DFT results

1. TlBS₂ (space group R3̄m, #166): r2SCAN hole mass (in the ab plane) 2.1 m_e, hole mass (along c) 3.5 m_e
2. InAuBa₄ (space group C2/c, #15): r2SCAN field gradient Vzz (In) 8.64 ×10²¹ V/m², field gradient's asymmetry (In) 0.52, quadrupole coupling size (In) 161 MHz, highest NQR line (In) 26.3 MHz
3. NiCrP (space group Pnma, #62): r2SCAN elastic constant (C44) 112 GPa, elastic constant (C55) 97.8 GPa, elastic constant (C66) 105 GPa
4. TlKGeSe₃ (space group C2/m, #12): r2SCAN+rVV10 volume 30.1 Å³/atom